## BaCaPtO3 (C2/m)
r²SCAN results
m_pol (holes): 6.2 m₀

## Nb2Br8Cl (P-1)
r²SCAN+rVV10 shifted to the HSE06 gap results
589 nm refractive index for polarization 40° off the c-axis: 1.89
refractive index n at 47° from [010] (λ = 589 nm): 2.43
n(589 nm) at 34° from the a axis: 2.89